crystal, space group, expt., theory, E_form [eV/atom]
CoMn2H6, "Fm-3m, no. 225", -, r²SCAN, -0.1
zinc sulphide, "Pbam, no. 55", "ZnS (β, F-43m): formation enthalpy -203 kJ/mol", r²SCAN, -1.0
Mg3S4, "P-3m1, no. 164", -, r²SCAN, -1.4
Pd8Ge, "I4/mmm, no. 139", -, r²SCAN, -0.2
HfTa3N6, P21/m, -, r²SCAN, -1.4
Pb3PtCa4, "P4/mmm, no. 123", -, r²SCAN, -0.7
CuInTiTe3, P21/m, -, r²SCAN, -0.5
HoPtBe, Pnma, -, r²SCAN, -1.0
InAuNb6, "P4/mmm, no. 123", -, r²SCAN, -0.1
Zr8Te, "P-6m2, no. 187", -, r²SCAN, -0.1
CuYO3, "Pbcm, no. 57", -, r2SCAN+U, -2.3
MgB12C2, Imma, -, rev-vdW-DF2, -0.2